Calculated properties

3-atom Mg cluster on α-SiO2(101) (cristobalite) with a surface F density of 4.9 nm⁻² (no reaction with the surface) was studied in r²SCAN+rVV10 (remark: this method missed its lab check; the flat form isn't level), where its energy of the heaped or upright form less the flat-lying form equals 0.20 eV.